DFT results

We ran DFT-r2SCAN on LaY5Al4 [P4/mmm] and found that its electric field gradient (EFG) V_zz at lanthanum nuclei is -10.2 ×10²¹ V/m², its EFG asymmetry (La) is 0.00, its La quadrupolar coupling magnitude is 51.0 MHz and its highest zero-field quadrupole resonance frequency of the La nuclei is 10.9 MHz.
We ran r2SCAN+U on GaCrAsO6 [P42nm] and found that its electric field gradient (EFG) V_zz at gallium nuclei is 1.80 ×10²¹ V/m², its EFG asymmetry (Ga) is 0.38, its Ga quadrupolar coupling magnitude is 7.44 MHz, its highest zero-field quadrupole resonance frequency of the Ga nuclei is 3.81 MHz, its electric field gradient (EFG) V_zz at chromium nuclei is -9.75 ×10²¹ V/m² and its EFG asymmetry (Cr) is 0.18.